## KAgZnF6 (R-3m)
r2SCAN results
calculated least direct gap: 0.29 eV

## Ra2BiO3I (P4/nmm)
HSE06 results
calculated least direct gap: 2.04 eV